Computed values

* KAs4O6Cl (P6/mmm): r²SCAN+rVV10 bulk modulus under hydrostatic loading 36.5 GPa
* RaRhIrO6 (#149): r²SCAN cell volume per atom 15.4 Å³/atom
* HgGa2TeS3 (#1): r²SCAN+rVV10 electron effective mass m* 0.20 mₑ
* BaRu2Si2 (I4/mmm): r²SCAN average QTAIM charge of Ba 1.31 e, average QTAIM charge of Ru -1.00 e, average QTAIM charge of Si 0.35 e